Calculated properties

r2SCAN+rVV10 gives CuGe12Si16P3 (P1, triclinic) a volume of 21 Å³ per atom.